Simulation summary

N2H4 adsorbed on Ru(0001) precovered with 1.3 (EtCp) per nm², 1.59 nm² cell by rev-vdW-DF2 → net Bader charge of the adsorbate 0.13 e, ΔΦ (after minus before adsorption) -0.58 eV, harmonic ν_max of the adsorbate 3348 cm⁻¹